Simulation summary

[DD-r2SCANH] Na2HgCl3I (P1), on the lattice of Ag2HgCl3I: calculated band gap = 5.09 eV
[HSEsol] tetragonal Hf2Si (No. 140), (001) biaxial strain, ε = +1.2%: frequency of the lowest Γ-point optical mode (negative values denote imaginary frequencies) = 106.4 cm^-1
[rVV10] monoclinic As2Hg3I2 (No. 12): frequency of the lowest Γ-point optical mode (negative values denote imaginary frequencies) = 23.92 cm^-1
[r²SCAN] orthorhombic AgAuIn3Sn (No. 25) (remark: doubtful): E_mix (ref. AuAgIn4 and AuAgSn4, both P4/mmm) = -6.471 meV per atom
[GGA-PBEsol] Pb3SSeTe (P3m1): theoretical density = 6.362 g/cc, mean nearest-neighbor separation = 2.867 Å, lattice parameter along the a axis = 4.232 Å, lattice parameter c = 14.47 Å, mean distance d_avg of the 4 nearest atoms from the Pb site = 2.984 Å
[rVV10] tetragonal Cu2S4SnZn (No. 111), (001) in-plane biaxial strain of -3.6%, no out-of-plane cell relaxation: D(E) averaged from about 0.2 eV below to about 0.2 eV above EF = 0.066 states/eV per atom, strain energy = 27.50 meV per atom, mean biaxial stress (tension positive) = -6.331 GPa
[r²SCAN] orthorhombic Al3AsP2 (No. 44), (100) biaxial strain, ε = +0.5%: calculated minimum direct band gap = 1.897 eV
[r²SCAN] cubic CuRh2V (No. 225), constrained to the Rh2CuPb lattice (remark: without LO-TO splitting): highest optical phonon frequency at Γ = 154 cm^-1